Calculated properties

Within MACE-MPA-0 (machine-learned potential), an isolated sheet of ordered HfTe1.75Se0.25 (remark: doubtful: the cell and its end members may not have kept one structure) is found to have an energy of mixing from HfSe2 and HfTe2 as such sheets of -0.337 meV/atom.